DFT results

Formula	Symmetry	Functional	Result
ErW(CN)<sub>8</sub>·4H<sub>2</sub>O	#129	r²SCAN+rVV10	field gradient Vzz (W) 0.75 ×10²¹ V/m²; field gradient's asymmetry (W) 0.00; field gradient Vzz (O) -13.9 ×10²¹ V/m²; field gradient's asymmetry (O) 0.70; quadrupole coupling size (O) 8.59 MHz; highest NQR line (O) 2.39 MHz
CaIrSiO<sub>6</sub>	#163	r²SCAN	field gradient Vzz (O) 6.96 ×10²¹ V/m²; field gradient's asymmetry (O) 0.33; quadrupole coupling size (O) 4.31 MHz; highest NQR line (O) 1.27 MHz